Calculated properties

Calculations on Y2Rh5CuSi2 (P4/mbm, no. 127) with r2SCAN yield a permittivity at 633 nm (ε1) of -5.3 and a permittivity at 633 nm (ε2) of 26.